Simulation summary

LDA run on NiAs-type scandium monotelluride, +1% biaxial strain in the (11-20) plane finished: V/N = 24.2 A^3/atom
PBEsol run on TiTa3Nb2N6 (R32, no. 155) finished: lowest zone-center optical phonon frequency (negative if imaginary) = 150.8 cm-1, phonon-limited basal-plane resistivity at 300 K = 31.12 micro-ohm cm, ρph(300 K) along c = 15.93 micro-ohm cm, λe-ph = 0.293, electronic MFP λe (T = 300 K) = 7.832 nm
PBEsol+DMFT run on NbCo2Al3 (P4/mmm) finished: largest paramagnetic-state d-shell local moment at long times = 0.207 μ_B, instantaneous d-shell moment (maximum over sites) = 1.717 μ_B, mass enhancement factor = 1.384
mBEEF run on CaLaAgGa (F-43m, no. 216) finished: V/N = 26.2 A^3/atom
PET-OMat-S (machine-learned potential) run on WIr2Cu (I4/mmm, no. 139) finished: B0 = 282 GPa
r2SCAN run on GaAl3N2Sb2 (Cmm2, no. 35) finished: formation energy per atom = -0.38 eV/atom
r2SCAN run on Cd7Se6Te (R3m, no. 160) finished: lowest zone-center optical phonon frequency (negative if imaginary) = 17.82 cm-1
r²SCAN-L run on B2NP (P-4m2, no. 115), at 4 GPa finished: calculated lowest direct band-gap energy E_dir = 1.545 eV
PBE0 run on TiPd2O6 (P-31m), on the lattice of ZrPd2O6 finished: calculated lowest direct band-gap energy E_dir = 2.874 eV
PET-OMat-S (machine-learned potential) run on LaYAuPd (F-43m, no. 216) (remark: without LO-TO splitting) finished: highest Γ-point phonon frequency = 126 cm-1
PBEsol run on CsRb2InCl6 (R3, no. 146) finished: ε(0) = 6.0
PBEsol run on AlInSi2O7 (C2, no. 5) (remark: doubtful) finished: direction-averaged hole mass mh (harmonic mean) = 1.565 m_0